We ran CCSD(T) with measured sublimation enthalpies and rev-vdW-DF2's formation energy of the solid on the reaction TaCp(CO)4(g) + 2 SiH3CH3(g) → TaSi2(s) + 7/3 CH3CCH(g) + 4 CO(g) + 23/6 H2(g) and found that its ΔH_rxn(298 K) is 4.72 eV.
When the reaction Ir(cod)Cp(g) + 1/4 CH3OH(g) → Ir(s) + cod(g) + CpH(g) + 1/4 CO(g) (cod: 1,5-cyclooctadiene) is calculated with CCSD(T) with measured sublimation enthalpies, the ΔH_rxn(298 K) is 0.64 eV.
When the reaction MoCl5(g) + 2 SiCl4(g) + 13/2 H2(g) → MoSi2(s) + 13 HCl(g) is calculated with CCSD(T) with measured sublimation enthalpies and rev-vdW-DF2's formation energy of the solid, the ΔH_rxn(298 K) is 3.28 eV.
When the reaction Rh(CH2CHCH2)3(g) + 18 N2O(g) → Rh(s) + 9 CO2(g) + 15/2 H2(g) + 18 N2(g) is calculated with ωB97M-V with measured sublimation enthalpies (remark: this method missed its lab check), the ΔH_rxn(298 K) is -55.43 eV.
When the reaction MoO2Cl2(g) + H2O(g) → Mo(s) + 3/2 O2(g) + 2 HCl(g) is calculated with ωB97M(2) with measured sublimation enthalpies (remark: the same calculation in ωB97M-V missed its lab check), the ΔH_rxn(298 K) is 7.18 eV.
When the conversion of RuO4(g) + 4/5 Si2H6(g) into Ru(s) + 8/5 SiO(g) + 12/5 H2O(g) is calculated with CCSD(T) with measured sublimation enthalpies, the ΔH_rxn(298 K) is -6.10 eV.
When the reaction NbCp(CO)4(g) + 2 SiCl4(g) + 29/6 H2(g) → NbSi2(s) + 5/3 CH3CCH(g) + 4 CO(g) + 8 HCl(g) is calculated with ωB97M(2) with measured sublimation enthalpies and rev-vdW-DF2's formation energy of the solid (remark: the same calculation in ωB97M-V missed its lab check), the ΔH_rxn(298 K) is 8.67 eV.
We ran ωB97M(2) with measured sublimation enthalpies and rev-vdW-DF2's formation energy of the solid on the reaction 5/2 [Al(N(CH3)2)3]2(g) + TiI4(g) → TiAl(s) + 4 Al(N(CH3)2)2I(g) + 7/2 HN(CH3)2(g) + 7/2 CH3NCH2(g) (remark: the same calculation in ωB97M-V missed its lab check) and found that its ΔH_rxn(298 K) is 10.16 eV.
When the reaction [RuCl2(CO)3]2(g) + 13 SiH2Cl2(g) → Ru2Si3(s) + 10 SiHCl3(g) + 6 CO(g) + 8 H2(g) is calculated with ωB97M-V with measured sublimation enthalpies and rev-vdW-DF2's formation energy of the solid (remark: this method missed its lab check), the ΔH_rxn(298 K) is -3.59 eV.
We ran ωB97M-V with measured sublimation enthalpies and rev-vdW-DF2's formation energy of the solid on the reaction 3 Ir(CH2CHCH2)(CO)3(g) + 5/2 Si2H6(g) → Ir3Si5(s) + 3 CH3CHCH2(g) + 9 CO(g) + 6 H2(g) (remark: this method missed its lab check) and found that its ΔH_rxn(298 K) is -4.52 eV.
We ran ωB97M-V with measured sublimation enthalpies and rev-vdW-DF2's formation energy of the solid on the reaction NiCp(NO)(g) + 2 SiH4(g) → NiSi2(s) + CpH(g) + 7/2 H2(g) + NO(g) (remark: this method missed its lab check) and found that its ΔH_rxn(298 K) is -1.92 eV.
When the reaction Co(Me-amd)2(g) + 4 SiH2I2(g) → CoSi2(s) + 2 CH3NC(CH3)NCH2(g) + 2 SiI4(g) + 5 H2(g) (Me-amd: N,N'-dimethylacetamidinate) is calculated with ωB97M(2) with measured sublimation enthalpies and rev-vdW-DF2's formation energy of the solid (remark: the same calculation in ωB97M-V missed its lab check), the ΔH_rxn(298 K) is -0.02 eV.